Computed values

Formula  Space group  Case  Method  Result
Ge2Si  I41/amd  -1% biaxial strain in the (110) plane  MS2  volume 21.6 Å3/atom
GaB₃Sb₂As₂  No. 8  uniaxially strained by +1% along [010]  LC-ωPBE  theoretical smallest direct gap 5.562 eV